Calculated properties

Formula & Space group & System & Functional & Remark & Result & observed \\
\hline
Mg3 O5 Zn2 & R-3m, rhombohedral & Cu_Mg (site 1 of 2), 1 in 12 & PBE+U+D3 & - & net spin moment of the cell 1 μB; largest spin moment on one atom 0.541 μB & - \\
NiSi (nickel monosilicide) & Pmmn, orthorhombic & (010) facet, 8.2 Å film & DFT-PBE & - & work function 4.97 eV & NiSi (Pnma): work function = 4.82 eV \\
TaWS2Se2 & P-6m2 & - & r2SCAN+rVV10 & doubtful & density of states within about 0.4 eV of the Fermi level 0.363 states/eV per atom & - \\
Ag2InGaO4 & P2/m & neutral Ga vacancy, 32-atom cell & MS2 & doubtful & computed widest gap near the Fermi level 0.948 eV; computed gap between filled and empty levels 0.000 eV & - \\